Simulation summary

Ir2PtZn6 [P6/mmm]; r2SCAN; calculated energy gap: 0.00 eV
ScMgPd2 [P4/mmm]; r2SCAN; small-sphere absorption in water over the 400–700 nm range: 29 μm²/μm³; small-sphere absorption in water over the 700–1350 nm range: 6.1 μm²/μm³
YRhAl4 [Cmcm]; r2SCAN; small-sphere absorption in water over the 400–700 nm range: 14 μm²/μm³; small-sphere absorption in water over the 700–1350 nm range: 4.5 μm²/μm³
NaCl-type DyS; r2SCAN; number of electrons in occupied 5d states per Dy atom: 2.3; number of electrons in occupied 3p states per S atom: 4.6; centre of gravity of the occupied S 3p states with respect to the Fermi energy: -5.63 eV